* ZnMg₅Se₄Te₂ (#156): PET-OMat-S (machine-learned potential) Hill-averaged shear modulus GH 14.48 GPa, isotropic Young's modulus in the Voigt–Reuss–Hill (VRH) scheme 38.84 GPa, elastic tensor component C11 60.85 GPa, elastic tensor component C12 32.58 GPa, elastic tensor component C13 27.59 GPa, elastic tensor component C33 70.40 GPa
* Nb₃CAs (#63): PET-OMAD-S (machine-learned potential) Hill-averaged shear modulus GH 76.79 GPa, isotropic Young's modulus in the Voigt–Reuss–Hill (VRH) scheme 202.6 GPa, ν_VRH 0.319, longitudinal sound speed in the polycrystalline material 5.881 km s⁻¹, isotropic aggregate VS 3.033 km s⁻¹, Debye temperature from elastic constants 414.2 K